Simulation summary

Compound; Case; Method; AEA [eV]
gaseous SiH2(iPr); name: dihydrido(isopropyl)silicon; ωB97M-V//ωB97X-D3(BJ); 1.32